{"compound": "V_O carrying 2 extra H atoms near the amorphous SiO₂/single-layer MoS₂ interface", "system": "within non-crystalline SiO₂, 1.8 Å from interface no. 1", "method": "r2SCAN+rVV10", "remark": "one site in one model; not checked against measurements", "binding energy (positive if bound) relative to 2 separate atoms of interstitial H 5.1 Å into the amorphous SiO2 (Fermi level at mid-gap of monolayer MoS2) [eV]": 3.69, "binding energy (positive if bound) relative to 2 separate atoms of interstitial H 5.1 Å into the amorphous SiO2 (Fermi level at the CBM of monolayer MoS2) [eV]": 4.86}